DFT (r2SCAN) gives monoclinic K3 Li1 Na2 O6 Te1 (Cc, monoclinic) a static relative permittivity of 9.8.
r²SCAN+U and HSE06 gives FeP4O11 (P-1) a static relative permittivity of 5.3.
DFT (r2SCAN) predicts that CaTe3O8 (C2/c) has a static relative permittivity of 19.5.
DFT (r2SCAN) predicts that trigonal F6 Mg1 Sn1 Zn1 (P312, trigonal) has a static relative permittivity of 20.5.
r²SCAN and r²SCAN+rVV10 predicts that monoclinic Ag2 Ba1 Ge1 S2 Se2 (C2, monoclinic) has a static relative permittivity of 12.4.
r²SCAN and HSE06 gives cubic Mg6 Mn1 Se8 (Fm-3m, cubic) a static relative permittivity of 15.4.
DFT (r2SCAN) predicts that Rb2O2H2SeCl4 (Cmc21) has a static relative permittivity of 10.1.
r²SCAN+rVV10 and PBEsol+U gives trigonal In2 Te4 V1 (P-3m1, trigonal) a static relative permittivity of 12.1.
r²SCAN+U and HSE06 gives Th2S3-type Ti2O3 a static relative permittivity of 20.9. Experiment gives Ti2O3 (corundum, R-3c) a static permittivity of 45 (approximate).
r²SCAN+U and HSE06 predicts that triclinic Mg1 Mo2 O10 P2 (P1, triclinic) has a static relative permittivity of 10.7.
r²SCAN+U and HSE06 predicts that ilmenite-type MnSnO3 (R-3, rhombohedral) has a static relative permittivity of 12.1.
DFT (r2SCAN) gives monoclinic Ba2 F4 Mo1 O3 (Cc, monoclinic) a static relative permittivity of 14.4.
r²SCAN and r²SCAN+rVV10 predicts that Hf3TiS8 (R-3m) has a static relative permittivity of 51.9.
DFT (r2SCAN) gives cubic Ir1 P1 S1 (P213, cubic) a static relative permittivity of 15.6.
r²SCAN+U and HSE06 predicts that trigonal Ca1 Mn1 O6 Te1 (P312, trigonal) has a static relative permittivity of 10.4.
DFT (r2SCAN) predicts that orthorhombic F6 O9 Si2 Ti1 Y4 (Cmcm, orthorhombic) has a static relative permittivity of 11.7.
DFT (r2SCAN) gives orthorhombic Ba1 Ca1 O6 Sn2 (Pmn21, orthorhombic) a static relative permittivity of 16.6.
DFT (r2SCAN) predicts that orthorhombic Cu2 Hg1 S2 Se2 Si1 (Fmm2, orthorhombic) has a static relative permittivity of 14.9.
r²SCAN+U and HSE06 predicts that rhombohedral Cr2 Ge1 Ni1 O6 (R3, rhombohedral) has a static relative permittivity of 10.5.
r²SCAN and HSE06 predicts that monoclinic O9 P3 Ru1 (P21/c, monoclinic) has a static relative permittivity of 4.5.
r²SCAN and r²SCAN+rVV10 predicts that tetragonal Cl1 Nd1 Te1 (P4/nmm, tetragonal) has a static relative permittivity of 16.4.
r²SCAN and r²SCAN+rVV10 predicts that rhombohedral Ag3 S1 Se3 V1 (R3m, rhombohedral) has a static relative permittivity of 6.7.
DFT (r2SCAN) gives Ruddlesden–Popper antiperovskite Li7O2Br3 a static relative permittivity of 12.2.
r²SCAN+U and HSE06 gives cubic perovskite RbVF3 a static relative permittivity of 5.5.